Calculated properties

Compound; Space group; Case; Functional; Remark; Ionization potential [eV]
Cs2MgBr4(100) surface; I4/mmm, no. 139; 5.4 Å thick film; SCAN+rVV10; -; 5.8
RaF2(110) surface; Fm-3m, no. 225; 9.0 Å thick film; r2SCAN; -; 6.6
CdZn4Se3Te2(010) surface; Imm2, no. 44; 8.4 Å thick film; HSE06; -; 5.6
pseudobrookite-type Sc2TiO5(001) surface; -; 20.0 Å thick film; vdW-DF3-opt1; -; 7.5
Ba3Si2As4(001) surface; C2/c, no. 15; 12.9 Å thick film; r²SCAN+D4; -; 3.9
ScIn3GaN5(100) surface; Imm2, no. 44; 6.9 Å thick film; r2SCAN; doubtful: the cells may differ in a second way, such as a distortion that only some of them made, so their differences needn't come from the stated change; 5.1
Ba2CdAsBi; Cmc21; (100) surface, 4.7 Å film; TASK; -; 1.9
BeAg2SnS4(100) surface; I-4, no. 82; 11.3 Å thick film; HSE06; -; 6.0
CrTe2I; C2/m, no. 12; sheet, 2-layer; r²SCAN+D3(BJ); -; 5.4
SrCoSeO6(11-20) surface; P312, no. 149; 7.3 Å thick film; PBEsol; -; 6.2
Pd2Se3; -; neutral Pd-on-Se antisite (3-fold site) in a sheet, 20-atom cell; r2SCAN; -; 5.0
CsSnSbBr6(11-20) surface; P312, no. 149; 7.4 Å thick film; N12-SX; -; 6.7